Simulation summary

ordered MgSi0.5Ge0.5O3 (space group #12) by HSE06 hybrid DFT => volume 9 Å³ per atom